Computed values

1. Ti-doped Σ7 (321)[-111] symmetric tilt grain boundary of fcc Ir, solute in place of Ir, solute density per area 3.62 nm⁻²: PBEsol + Landauer transport (remark: the same calculation in r2SCAN missed its lab check on pure metals' clean boundaries; the solute hardly binds there; the solute's site lies off the boundary plane; may not be converged) added area-specific resistance vs. the undoped boundary 0.116 fΩ m², ASR (area-specific resistance) 0.840 fΩ m², electron reflection coefficient R (mean) 62.9 %, conductance per area from the Landauer formula 0.7486 ×10¹⁵ S/m²
2. Ag at the Σ5 (310)[001] symmetric tilt grain boundary in bcc W, substituting for W, 1.26 solute atoms per nm²: r²SCAN + Landauer transport (remark: this method missed its lab check on pure metals' clean boundaries; may not be converged) added area-specific resistance vs. the undoped boundary 0.24 fΩ m², ASR (area-specific resistance) 1.38 fΩ m², electron reflection coefficient R (mean) 54.5 %, conductance per area from the Landauer formula 0.3956 ×10¹⁵ S/m²